Calculated properties

When V5WFe4 [P4/mmm] is calculated with TM (remark: doubtful), the D(E) averaged from about 0.2 eV below to about 0.2 eV above E_F is 1.023 states/eV per atom and the near-E_F spin polarization is 48.79 %.